compound; case; functional; remark; log10 of the forward rate constant in s⁻¹ (200 °C); log10 of the forward rate constant in s⁻¹ (300 °C); log10 of the forward rate constant in s⁻¹ (400 °C); log10 of the backward rate constant in s⁻¹ (300 °C, per site at unit coverages)
SiH2OC(CH3)(CHC(CH3)(O))* → SiH2* + acac* on Ru(10-15); acac: acetylacetonate; harmonic transition-state theory on optB88-vdW//rev-vdW-DF2; "the same calculation in rev-vdW-DF2 missed its lab check on barriers; only an estimate, as no saddle converged"; 10.2; 10.7; 11.1; 8.6
the reaction NH3* → NH2* + H* on Mo(110) precovered with 2.9 (CH3)3CN per nm²; 1.75 nm² cell; harmonic transition-state theory on optB88-vdW//rev-vdW-DF2; the same calculation in rev-vdW-DF2 missed its lab check on clean surfaces' barriers; 6.7; 7.7; 8.4; -1.5